alpha-GaN, Be replacing Ga next to B replacing Ga, defect charge 0, Cs point symmetry / r²SCAN / interatomic distance d_B–N from the defect B, averaged over 3 adjacent N atoms: 1.634 angstrom / interatomic distance d_Be–N from the defect Be, averaged over 3 adjacent N atoms: 1.702 angstrom / total spin magnetic moment: 1 Bohr magnetons